Computed values

Task: estimate the DFT-r2SCAN result for cubic Mg3RhO6 (Ia-3, no. 206).
Answer: volume 10.5 Å³ per atom

Task: estimate the DFT-r2SCAN result for orthorhombic Ti2Zn3Sn (Immm, no. 71).
Answer: magnetic moment 0.00 μB per atom